Simulation summary

trigonal TaReAl10 in P312
functional: DFT-PBE
remark: doubtful: it includes the strain energy of another functional's geometry
ΔE_f: -0.21 eV atom⁻¹

orthorhombic NbReB in Fmmm
functional: DFT-PBEsol
ΔE_f: -0.43 eV atom⁻¹